According to r2SCAN+D3(BJ)+SOC, a (1 0 0) slab of TiVAs [P4/nmm] (8.9 Å film) has a surface formation energy of 2.58 J/m^2.

At the DFT-PBEsol level, a (11-20) slab of La2PdCuGe2 [P-6m2] (4.3 Å film) shows a surface formation energy of 1.29 J/m^2.

At the r2SCAN+SOC level, a (0001) slab of C40 NbGe2 (11.3 Å film) (remark: doubtful: it includes the strain energy of another functional's geometry) shows a surface formation energy of 1.88 J/m^2.

At the DFT-HSE06 level, the (001) surface of Ra2ZrO4 [I4/mmm] (13.8 Å film) shows a surface formation energy of 0.40 J/m^2.